Computed values

Compound  Space group  Theory  Lattice parameter a [Å]  b [Å]  Unit-cell parameter c [Å]
K2PdSe10  Pbam  PBEsol  8.193  16.223  11.017